Computed values

α-quartz silica (space group P3_221, no. 154), P_Si-H_i, charge 0, C1 symmetry, local vibrational mode: the 2nd highest of 6, a bend or wag of H across its bond to P | PBEsol at r²SCAN's lattice | mode frequency (harmonic) 1354 cm^-1
c-silicon, Pd_Si-H_i, charge +1, Cs symmetry, local vibrational mode: the highest of 2, mainly a stretch of Pd-H | HSE06 at r²SCAN's lattice | harmonic vibrational frequency (64-site supercell, single k-point) 1526 cm^-1